We ran LDA on IrMn in No. 123 ((001) in-plane biaxial strain of +2.4%) and found that its density of states within about 0.4 eV of the Fermi level is 1.005 states/eV per atom, its largest spin moment on one atom is 1.723 μB, its energy relative to the unstrained cell is 21.13 meV/atom and its mean in-plane stress, positive in tension is 11.04 GPa.
When SiSe2 in No. 205 (at the lattice parameters of SiS2) is calculated with PBEsol, the density of states within about 0.4 eV of the Fermi level is 0.260 states/eV per atom.